rMS-RPBEl run on FeAg₃F₇ [Cmmm], neutral F vacancy (4-fold site), 33-atom simulation cell (remark: not the ground state) finished: total spin magnetic moment of the cell = 13 μ_B, maximum local spin moment = 4.223 μ_B
HSE06 hybrid DFT run on SiP₂O₇ [P2₁/c], Ga substitutional on Si, 1 out of 4 finished: calculated widest gap in the density of states around EF = 6.809 eV, calculated HOMO-LUMO gap = 0.000 eV, total spin magnetic moment of the cell = 1 μ_B, maximum local spin moment = 0.099 μ_B
HSE06 hybrid DFT run on NbPt2, (110) film, about 10 Å thick, with Ta for the outermost Nb finished: density of states within about 0.2 eV of the Fermi energy = 0.428 states/eV per atom
PBEsol+DMFT run on ZrTiSi, thin (001)-oriented layer, film thickness ~7 Å, plane indexed on the ordered lattice finished: largest paramagnetic-state d-shell local moment at long times = 0.275 μ_B, maximum short-time (τ = 0) d-shell moment = 1.641 μ_B, quasiparticle mass enhancement = 1.171
r2SCAN meta-GGA run on CoPtCu₂(1 0 0) [I4/mmm], thickness t = 5.5 Å finished: E_surf = 1.8 J m⁻²
DFT-LDA run on TaCo₅(1 0 0) [Cmmm], thickness t = 7.1 Å finished: density of states within about 0.2 eV of the Fermi energy = 1.487 states/eV per atom, spin polarisation in the vicinity of the Fermi level = -60.94 %, maximum local spin moment = 1.576 μ_B
r2SCAN+rVV10 run on Sc₄PtNi₂Au [R3̄m] (remark: doubtful: it includes the strain energy of another functional's geometry) finished: E_f = -0.8 eV per atom
DFT-LDA run on RuPtAl₄ [R3̄m], neutral Ru-on-Al antisite defect (10-fold site), 24-atom simulation cell finished: density of states within about 0.4 eV of the Fermi energy = 0.565 states/eV per atom
MS-PBEl run on LiCl, (110) film, about 12 Å thick, with Ag for the outermost Li finished: calculated smallest direct gap = 2.473 eV
DFT-LDA run on Y₈GaP₃Se₄ [R3̄m], Te substitutional on Se (site 2 of 2), 1 out of 8 (remark: doubtful: it includes the strain energy of another functional's geometry) finished: substitution energy E_sub = 1.1 eV
HSE06 hybrid DFT run on Mg6CuGa2 [P-62m], neutral Ga-on-Mg antisite (13-fold site), 27-atom cell, from the pure elements (remark: doubtful: it includes the strain energy of another functional's geometry) finished: ΔEf = 0.3 eV
HISS run on W2MoS5Te [P3m1] finished: calculated widest gap in the density of states around EF = 0.721 eV, calculated HOMO-LUMO gap = 0.721 eV